First-principles data

Ti2HfSiS8 (space group Pmma), 2/2 superlattice | PBEsol | DOS within ~0.4 eV of EF 0.165 states/eV per atom
Ni2GeSi (space group Pmm2) | PBEsol | DOS within ~0.4 eV of EF 0.318 states/eV per atom
SrPdPt (space group Imma), 1 + 1 superlattice | PBEsol | DOS within ~0.4 eV of EF 0.517 states/eV per atom
MoWSi4 (space group P4/mmm), 1/1 superlattice | PBEsol | DOS within ~0.4 eV of EF 0.128 states/eV per atom
MoVS2Se2 (space group P3m1) | LDA (VWN) | DOS within ~0.4 eV of EF 0.417 states/eV per atom | spin polarization near the Fermi level -3.40 % | maximum atom-resolved spin moment 0.177 μB
HfZrVN3 (space group P3m1) | PBE (remark: doubtful) | DOS within ~0.4 eV of EF 0.547 states/eV per atom
HfTiTa2N4 (space group P2/m) | RPBE | DOS within ~0.4 eV of EF 0.403 states/eV per atom
MnCoP4 (space group P2/m) | PBEsol | DOS within ~0.4 eV of EF 0.346 states/eV per atom | spin polarization near the Fermi level -22.44 % | maximum atom-resolved spin moment 0.463 μB
TiMoSiGe (space group P-6m2), 4/4 superlattice | r2SCAN | DOS within ~0.4 eV of EF 0.540 states/eV per atom
VCrMo2N4 (space group P-3m1), 2/2 superlattice | PBEsol (remark: doubtful) | DOS within ~0.4 eV of EF 0.553 states/eV per atom
TiCrN2 (space group P4/mmm) | LDA | DOS within ~0.4 eV of EF 0.470 states/eV per atom | spin polarization near the Fermi level 17.34 % | maximum atom-resolved spin moment 2.533 μB
NbMoSe2S2 (space group P-6m2), 2/2 superlattice | TPSS (remark: doubtful) | DOS within ~0.4 eV of EF 0.416 states/eV per atom
Co3N (space group P6322) | SCAN | DOS within ~0.4 eV of EF 0.881 states/eV per atom | spin polarization near the Fermi level -62.23 % | maximum atom-resolved spin moment 1.250 μB
BaSrMoWO6 (space group P4mm), 1/1 superlattice | PBE | DOS within ~0.4 eV of EF 0.357 states/eV per atom
Au2Pd3 (space group Immm) | PBEsol (remark: doubtful) | DOS within ~0.4 eV of EF 0.925 states/eV per atom
HfTiMo2CN3 (space group P3m1), 1 + 1 superlattice | PBE (remark: doubtful) | DOS within ~0.4 eV of EF 0.633 states/eV per atom
Pd2BiSn (space group P-6m2) | WC | DOS within ~0.4 eV of EF 0.468 states/eV per atom
TiNbRu2Al4 (space group P-4m2) | PBE | DOS within ~0.4 eV of EF 0.410 states/eV per atom
CoNiGe4 (space group P4/mmm) | PW91 | DOS within ~0.4 eV of EF 0.390 states/eV per atom
HfZrNb2N4 (space group Pmc2_1), 2/2 superlattice | r2SCAN | DOS within ~0.4 eV of EF 0.370 states/eV per atom
Sr2Pd4As2SbP (space group P4mm), 1/1 superlattice | PBE | DOS within ~0.4 eV of EF 0.449 states/eV per atom
ZrTaCN (space group P4/mmm) | optB88-vdW | DOS within ~0.4 eV of EF 0.322 states/eV per atom
AlVSe2S2 (space group Pm), 1/1 superlattice | r2SCAN | DOS within ~0.4 eV of EF 0.373 states/eV per atom | spin polarization near the Fermi level 44.72 % | maximum atom-resolved spin moment 0.799 μB
millerite (NiS) (space group R3m) | LAK | DOS within ~0.4 eV of EF 0.489 states/eV per atom